Simulation summary

Within v2-sregTM, USb2 (uranium diantimonide) (space group Pnma, orthorhombic) is found to have a magnetic moment of 0.72 μB per atom.
ScMnCl5 (space group C2/c, monoclinic) (90° spin-spiral state) was studied in HSE06, where its magnetic moment equals 0.00 μB per atom.